Computed values

Cs3RbAu2As2 in Pm was studied in PBEsol+D3(BJ), where its hole conductivity effective mass (directional harmonic mean) equals 1.127 m0.
Within TASK, CuSiSbS in R3m is found to have a hole conductivity effective mass (directional harmonic mean) of 0.329 m0.
Within r²SCAN, Pb2CdSe2Te in P3m1 is found to have a hole conductivity effective mass (directional harmonic mean) of 0.461 m0.
BaSrBi2O2Se3 in Cm was studied in rSCAN (remark: doubtful), where its hole conductivity effective mass (directional harmonic mean) equals 0.585 m0.
Within LDA, BaSiTe3 in P-1 (remark: doubtful) is found to have a hole conductivity effective mass (directional harmonic mean) of 0.469 m0.
Within mBJ, Be5Se2Te3 in I-4m2 is found to have a hole conductivity effective mass (directional harmonic mean) of 0.397 m0.
Within LDA, Zr2S3Se in Pm is found to have a hole conductivity effective mass (directional harmonic mean) of 0.688 m0.
Cd5OTe4 in I-4m2 was studied in r²SCAN, where its hole conductivity effective mass (directional harmonic mean) equals 0.722 m0.
ScTaN2O in Pmc21 was studied in r²SCAN+D3(BJ)-ATM, where its hole conductivity effective mass (directional harmonic mean) equals 0.690 m0.
Within PBEsol, Be3Cd3S5Se in P3m1 is found to have a hole conductivity effective mass (directional harmonic mean) of 0.566 m0, a shear modulus (VRH average) of 25.82 GPa, a Hill-averaged Young's modulus of 68.84 GPa, a stiffness matrix element C11 of 95.10 GPa and a stiffness matrix element C12 of 45.88 GPa.
GaIBr in C2/m was studied in rVV10, where its hole conductivity effective mass (directional harmonic mean) equals 0.707 m0, its shear modulus (VRH average) equals 6.76 GPa, its Hill-averaged Young's modulus equals 17.48 GPa, its maximum phonon frequency at Γ (simulation cell) equals 275.5 cm-1 and its Poisson's ratio from the Hill-averaged bulk and shear moduli equals 0.292.
Within PBEsol, TiAuGa in F-43m (remark: doubtful) is found to have a hole conductivity effective mass (directional harmonic mean) of 0.921 m0.